Simulation summary

With r²SCAN ΔSCF, we obtain for an In atom (with a share of the trapped electrons; neighbours O at 2.16, 2.19 and 2.25 Å; nearest metal In at 3.01 Å; 1.9 Å from the defect) at an O vacancy (charge 0; the missing O was bonded to 3 In; nearest metals In at 1.9 Å, In at 2.5 Å, In at 2.5 Å, In at 3.1 Å and In at 3.3 Å) in a-InZnO (In:Zn = 5:1) (remark: not checked against measurements; a learned potential made the glass; it may ionize in a larger cell) a core-level In 3d binding-energy shift (relative to its element's mean in the defect-free film) of -0.34 eV.